DFT results

ωB97X-D3(BJ) predicts that the transition state for the gas-phase ligand-exchange reaction Ta(CH3O)5 + AlCl3 → Ta(CH3O)4Cl + Al(CH3O)Cl2 (singlet path, step 1 of 2) has a r(Al–O) for the bond made in the reaction of 1.83 Å and a Mayer bond order of the Al–O bond formed in the reaction of 0.67.